Y<sub>2</sub>Co<sub>3</sub>Ru<sub>3</sub>B<sub>4</sub> (space group P2/m)
functional: DFT-r2SCAN
shear modulus μ: 117 GPa
tensile modulus: 297 GPa
Poisson's ratio σ: 0.27
calculated density: 8.08 g cm⁻³
modulus of hydrostatic compression: 211 GPa
universal elastic anisotropy index: 0.02